Calculated properties

Crystal, Method, Valence offset (film less substrate) [eV], Conduction offset (film less substrate) [eV]
Fm-3m LiH(100) on Fm-3m NiO(100), r2SCAN+rVV10 with HSE06 band edges, -0.770, -1.43
I4/mmm Ba4As2O(101) on Ibam Ba2ZnAs2(010), r2SCAN+rVV10 with HSE06 band edges, -0.192, -0.176
Fm3̄m CaF₂(110)/Cmc2₁ Bi₂SiO₅(110) interface, r2SCAN+rVV10 with HSE06 band edges, -2.70, 3.05
P21 HfZrO4(001) [ferroelectric hafnia (100)] on Fm-3m BaSe(100), r2SCAN+rVV10 with HSE06 band edges, -2.14, 0.917
Fm-3m SrCl2(111) on Pnma YCuS2(100), r2SCAN+rVV10 with HSE06 band edges, -2.35, 1.64
P6₃mc AlN(112̄0)/Pmc2₁ InGaN₂(010) [wurtzite (10-10)] interface, r2SCAN+rVV10 with HSE06 band edges, -0.759, 3.29
Fm3̄m CaSe(100)/Pm3̄m Mg₃NF₃(100) interface, r2SCAN+rVV10 with HSE06 band edges, 1.27, -1.36
"Fm3̄m CaF₂(110)/Pmc2₁ ScAlN₂(110) [wurtzite (10-10)] interface, coincidence cell 2", r2SCAN+rVV10 with HSE06 band edges, -5.10, 0.187